Simulation summary

We ran r2SCAN+rVV10 on monoclinic LiZnGaSi₃S₃ (P2/m, monoclinic) and found that its elongation of the equilibrium crystal habit is 1.27, its flatness of the Wulff construction is 2.76, its percentage area of the main crystallographic form in the equilibrium habit is 60 %, its area-weighted mean surface energy from the Wulff construction is 0.62 J/m2, its formation energy of a 5-nanometer particle is -0.593 eV atom⁻¹ and its Wadell sphericity of the Wulff polyhedron is 0.73.

When tetragonal CsYTi₂O₆ (P4/mmm, tetragonal) is calculated with HSE06, the calculated band gap is 4.28 eV.

We ran r²SCAN on orthorhombic KNd₂CuS₄ (Cmcm, orthorhombic) and found that its formation energy is -1.89 eV atom⁻¹.

When Ni2BiSb (P-6m2) is calculated with r²SCAN (remark: with spin-orbit coupling), the E_compound − E_competing phases is 54 meV/atom.

We ran r²SCAN on tetragonal KCuSe₂ (P4/mbm, tetragonal) and found that its V/N is 26.0 A^3/atom.

We ran r²SCAN on Mg15PtTi16O48 (P1) and found that its shear elastic modulus is 82 GPa and its elastic modulus is 212 GPa.

When the (33-1) face of monoclinic Na₂PSe₂S (C2/m, monoclinic) is calculated with r2SCAN+rVV10, the E_surf is 0.33 J/m2.

We ran r²SCAN on orthorhombic Zr₃₄Mo₂O₃₇ (Amm2, orthorhombic) and found that its crystallographic density D_x is 6.98 g/cc, its E_compound − E_competing phases is 121 meV/atom, its cohesion energy is 7.05 eV atom⁻¹ and its DOS at E_F is 0.07 per eV per atom.

When tetragonal MgZnO₂ (I4₁/amd, tetragonal) is calculated with the study of doping limits (r2SCAN, against HSE06's band edges), the VBM-referenced Fermi energy at the hole-doping limit is 0.01 eV and the n-type dopability limit below the conduction-band minimum (CBM) is 0.49 eV.

When monoclinic W₉O₂₅ (P2/m, monoclinic) is calculated with HSE06, the V/N is 13.7 A^3/atom.

We ran r²SCAN on hexagonal NaMgPt₆Ag₂B₂ (P6/mmm, hexagonal) and found that its calculated band gap is 0.00 eV.

When triclinic ZnGa₂₃Nb₅PO₄₈ (P1, triclinic) is calculated with HSE06, the calculated band gap is 1.72 eV.

When orthorhombic InPO₄ (Pmn2₁, orthorhombic) is calculated with r²SCAN, the net magnetization is 0.00 Bohr magnetons per atom.

We ran HSE06 on Li3Ga3As4O12 (I-43d) and found that its calculated direct band gap is 5.49 eV.

When the (031) face of orthorhombic Nd₂Ni₂Sn (Immm, orthorhombic) (without spin polarization) is calculated with r²SCAN, the E_surf is 1.13 J/m2.

We ran r²SCAN on NaBi (P4/mmm) and found that its crystallographic density D_x is 6.82 g/cc, its E_compound − E_competing phases is -46 meV/atom, its cohesion energy is 2.07 eV atom⁻¹ and its DOS at E_F is 0.33 per eV per atom. Experimentally, it has a density of 6.65 g/cm³ (X-ray).

When the (12-32) face of rhombohedral La₃AsSe₃ (R3c, rhombohedral) is calculated with r²SCAN, the E_surf is 0.82 J/m2.

We ran r2SCAN+rVV10 on hexagonal CsNaC₁₄Bi₆ (P6, hexagonal) and found that its net magnetization is 0.00 Bohr magnetons per atom.

When orthorhombic Ba₃SiO (Cmcm, orthorhombic) is calculated with r2SCAN+rVV10, the V/N is 32.0 A^3/atom.

When hexagonal CsY₂Au₆ (P6/mmm, hexagonal) (compare: mixture) is calculated with BEEF-vdW against the same mixture relaxed again, the ΔE vs. competing-phase mixture (BEEF-vdW) is 83 meV/atom.

We ran r2SCAN+rVV10 on the (010) surface of Li3AlSb2 (Cmce) and found that its E_surf is 0.51 J/m2.

When trigonal LiHgAl₃Si₃O₁₂ (P-3, trigonal) is calculated with r²SCAN, the bulk modulus B is 100 GPa.

We ran r²SCAN on orthorhombic La₃Ru (Pnma, orthorhombic) and found that its shear elastic modulus is 13 GPa and its elastic modulus is 35 GPa.

We ran the study of adsorption in HSE06 (starting from r2SCAN's structures) on the (010) face of orthorhombic La₂Tl₅Sn₃ (Cmmm, orthorhombic) and found that its E_ad of O using HSE06 is 0.15 eV.